Computed values

We ran transition-state theory with Eckart tunneling on ωB97M-V//ωB97X-D3(BJ) on the gas-phase reaction SnCl3I + HI → SnCl2I2 + HCl (remark: this method missed its lab check on rates) and found that its log10 of the rate constant in cm³ molecule⁻¹ s⁻¹ (100 °C, high-pressure limit) is -24.8, its log10 of the rate constant in cm³ molecule⁻¹ s⁻¹ (200 °C, high-pressure limit) is -22.4, its log10 of the rate constant in cm³ molecule⁻¹ s⁻¹ (300 °C, high-pressure limit) is -20.7 and its log10 of the rate constant in cm³ molecule⁻¹ s⁻¹ (400 °C, high-pressure limit) is -19.5.
When gas-phase ligand exchange between Ta(CH3O)5 and AlCl3 to form Ta(CH3O)4Cl and Al(CH3O)Cl2 is calculated with transition-state theory with Eckart tunneling on PW6B95-D3(BJ)//ωB97X-D3(BJ) (remark: not checked against measurements; in ωB97M-V at 300 °C it's limited by collisions, so only an upper bound; overstated, as the saddle lies below the reactants; the pair may be trapped as a complex), the log10 of the rate constant in cm³ molecule⁻¹ s⁻¹ (100 °C, high-pressure limit) is -9.6, the log10 of the rate constant in cm³ molecule⁻¹ s⁻¹ (200 °C, high-pressure limit) is -9.6, the log10 of the rate constant in cm³ molecule⁻¹ s⁻¹ (300 °C, high-pressure limit) is -9.6 and the log10 of the rate constant in cm³ molecule⁻¹ s⁻¹ (400 °C, high-pressure limit) is -9.5.